Computed values

* r-boron monosulfide(0001) surface, S-terminated, with B beneath: r2SCAN+rVV10 E$_{cleav}$ 19.4 meV/Å², tensile surface stress τ averaged over in-plane directions 0.0 N/m
* La$_{2}$ZnPtO$_{6}$ (P2$_{1}$/c), H at an interstitial site: r2SCAN with HSE06 band edges zero-phonon line energy E$_{ZPL}$ for capture of a hole by the defect with charge -1 2.19 eV, lattice reorganization energy λ (h⁺ capture, initial q = -1) 1.10 eV, emission maximum assuming radiative hole capture by a center of charge -1 1.09 eV, emission FWHM at room temperature for hole capture in charge state -1 0.66 eV
* monoclinic HfO2 (P21/c), F on O's site next to a vacancy of Hf: HSE06 (remark: the host may rearrange around F_O–v_Hf(+1)) M$_{tot}$ (q = +1) 2 μB
* Sr7Zr(BO3)6 (R-3), (31-42) surface, ending in 2 O over O, from the bulk band edges: r²SCAN ionization energy 5.84 eV
* Cu$_{2}$HgGe$_{0.267}$Sn$_{0.733}$S$_{4}$ (I$\bar{4}$2m), random solid solution: HSE06 calculated band gap E$_{g}$ 0.79 eV
* CdGa$_{4}$P$_{4}$S (R3m), P vacancy, 3a site at x = 0, y = 0, z = 0.05, growth conditions giving the lowest defect formation energy: r2SCAN with HSE06 band edges (remark: further charges may be stable) defect formation energy at the valence band maximum (q = +3) 0.77 eV, defect formation energy at the valence band maximum (q = +2) 1.24 eV, defect formation energy at the valence band maximum (q = +1) 1.16 eV, defect formation energy at the valence band maximum (q = 0) 2.33 eV, defect formation energy at the valence band maximum (q = -1) 3.69 eV, defect formation energy at the valence band maximum (q = -2) 5.91 eV
* BaTi2O5 (Pnma), La on Ba's site: r2SCAN with HSE06 band edges (remark: further charges may be stable) charge-state transition level (+/0) referenced to the VBM 4.00 eV, charge-state transition level (+/0) under the CBM 0.54 eV
* chalcopyrite CuGaS2 (I-42d), Mg on Ga's site, in the growth that favours it most: r2SCAN with HSE06 band edges formation energy (E$_{F}$ = E$_{g}$/2) -0.01 eV
* LaTa$_{3}$O$_{9}$ (C2/m), H at an interstitial site, Δμ at the growth limit of lowest defect ΔH$_{f}$: r2SCAN with HSE06 band edges formation energy (E$_{F}$ = E$_{g}$/2) -0.53 eV
* CaLaPdZn(011) surface (Amm2), Zn-terminated, with Pd beneath: r²SCAN vacuum work function 3.71 eV
* CdGaSbSe (R3m), N atom occupying a Se lattice site, Δμ at the growth limit of lowest defect ΔH$_{f}$: r2SCAN+rVV10 with HSE06 band edges formation energy (E$_{F}$ = E$_{g}$/2) 1.75 eV
* CaAuSn(101) surface (Imm2), terminated by a half-occupied layer of Ca, with Ca and 2 Sn beneath: r²SCAN vacuum work function 2.49 eV